Q: What does r2SCAN+rVV10 give for Cd4TeSeS2 in I-42m?
A: The mh (∥ ab) is 0.61 m_0 and the effective hole mass along the crystallographic c axis is 0.88 m_0.

Task: estimate the r2SCAN+rVV10 result for C9H5N in P-1.
Answer: hole band mass in a direction inclined at 13° to [001] 2.4 m_0, effective mass of holes in a direction inclined at 37° to [111] 8.1 m_0 and effective mass of holes in a direction inclined at 17° to [1−10] 14 m_0